Calculated properties

Pca2_1 Hf0.5Zr0.5O2 (001) slab in vacuum (3 cation layers), P ∥ c, alternating Hf/Zr planes, 2 H2O(ads) per face and 1 H⁺ moved (P+ face → P− face) per 26 Å² by r2SCAN on r2SCAN+rVV10 geometries (remark: not checked against measurements; the bare film is only metastable) -> reaction energy ΔE_rxn for H2O uptake (per cell, bare-film reference, negative if downhill) -8.331 eV
Pca2_1 HfO2 (101) slab in vacuum (4 cation layers), P ∥ c, 3 H2O(ads) per face and 1 H⁺ transferred (+ face → − face) per 36 Å² cell by LDA on r2SCAN+rVV10 geometries (remark: not checked against measurements; the bare film is only metastable) -> reaction energy ΔE_rxn for H2O uptake (per cell, bare-film reference, negative if downhill) -11.243 eV
free-standing (001) slab of tetragonal (P42/nmc) ZrO2 with 6 cation layers, planes indexed in a 3.6 Å × 3.6 Å × 5.2 Å cell, peroxide-type O adatom coverage of 2 per 26 Å² cell on each face by PBEsol on r2SCAN+rVV10 geometries (remark: not checked against measurements; the bare film is only metastable) -> ΔE_rxn for bare film + O2 → surface peroxide, per O added (negative if exothermic) 0.219 eV